Computed values

PET-OMAD-S (machine-learned potential) gives CsSiH3 [P21/m] (remark: without LO-TO splitting) a maximum zone-center phonon frequency (no LO-TO splitting) of 1864 cm^-1.
SCAN predicts that half-Heusler IrHfAs [F-43m] has a calculated band-gap energy of 0.00 eV.
GGA-PBEsol gives NiRhSi4 [R-3m] an atomic volume of 14.0 A^3/atom.
LC-ωPBE gives Zn3CaBa2O3S3 [R3] a transverse wave speed cT in a polycrystalline solid of 2.573 km s⁻¹ and a Debye temperature (elastic) of 317.8 K.
r²SCAN gives K3Rb3TeS2Se3 [R3] (uniaxial [1-100] strain of -0.75%) (remark: without LO-TO splitting) a maximum zone-center phonon frequency (no LO-TO splitting) of 360 cm^-1.
DFT-LDA predicts that PbSnSeTe [P4/nmm] has an atomic volume of 28.8 A^3/atom.
DFT-LDA predicts that lithium fluoride (LiF) (biaxially strained by +1.6% in the (110) plane) has an energy difference ΔE with respect to the unstrained lattice of 1.581 meV/atom and a mean in-plane stress σ∥ (positive = tensile) of 2.841 GPa.
r²SCAN gives Zr2YN3 [I4/mmm] an electrical resistivity at 300 K of 23.0 μΩ cm.
MACE-MPA-0 (machine-learned potential) gives AlCo2FeC [P4/mmm] ((100) biaxial strain, ε∥ = +2%, ε⊥ = 0) an energy difference ΔE with respect to the unstrained lattice of 12.11 meV/atom and a mean in-plane stress σ∥ (positive = tensile) of 8.862 GPa.
HSE predicts that Bi2SrO6 [P-31m] ((10-10) biaxial strain, ε∥ = +4.5%, ε⊥ = 0) (remark: without LO-TO splitting) has a maximum zone-center phonon frequency (no LO-TO splitting) of 563 cm^-1.
r²SCAN gives KCdSbCl6 [P312] (-3% biaxial strain in the (0001) plane) a cell parameter a of 6.678 Å, a lattice constant c of 7.141 Å, a mass per unit volume of 2.926 g/cm^3, a mean distance to the closest neighbouring atom of 2.688 Å, a distance from chlorine to the closest atom in its first coordination shell of 2.628 Å and a maximum first-shell bond length around chlorine of 2.660 Å.
mBJ gives Mg4K2Cs2SbAs3 [I4mm] (biaxially strained by +0.75% in the (001) plane) a calculated band-gap energy of 2.13 eV.
DFT-LDA gives TiBrCl2 [P1] a formation energy of -2.03 eV atom⁻¹.
vdW-DF2 predicts that ZrCoBi [F-43m] has a formation energy of -0.31 eV atom⁻¹.
PET-OMat-S (machine-learned potential) gives GaRbBr2Cl [P-1] a transverse wave speed cT in a polycrystalline solid of 0.815 km s⁻¹ and a Debye temperature (elastic) of 80.49 K.
GGA-PBEsol predicts that HfTi3Ru2Pt2Sb4 [C2] (remark: doubtful) has a CBM effective mass of 0.69 m_e.
r2SCAN+SOC gives ZnRhCa [Imma] an atomic volume of 17.9 A^3/atom.
GGA-PBEsol gives B2NP [P3m1] (remark: doubtful: the gap is so narrow that the bands may be crossed or inverted) a calculated band-gap energy of 0.10 eV.
r2SCAN-L predicts that RhIn2 [I4/mcm] (remark: doubtful) has a near-Fermi-level density of states (DOS, window half-width ≈ 0.2 eV) of 0.544 states/eV per atom.
AM05 gives vanadium disilicide (VSi2) [Fddd] (biaxially strained by -1% in the (100) plane) a near-Fermi-level density of states (DOS, window half-width ≈ 0.2 eV) of 0.504 states/eV per atom, an energy difference ΔE with respect to the unstrained lattice of 3.698 meV/atom and a mean in-plane stress σ∥ (positive = tensile) of -4.851 GPa.
r²SCAN predicts that Sr4SbAs3H4 [Cm] has a mass per unit volume of 4.137 g/cm^3, a mean distance to the closest neighbouring atom of 1.980 Å, a cell parameter a of 8.910 Å, a b of 9.709 Å, a lattice constant c of 7.438 Å and a ∠(a, c) of the conventional cell of 119.0 degrees.
GGA-PBEsol predicts that InBa2PO6 [Fm-3m] has a calculated band-gap energy of 0.61 eV.
GGA-PBEsol predicts that ZnPt2Ir [P4/mmm] has a Debye temperature (elastic) of 309.7 K.
PET-OMat-S (machine-learned potential) predicts that Ru7Pd [Im-3m] has a formation energy of 0.62 eV atom⁻¹.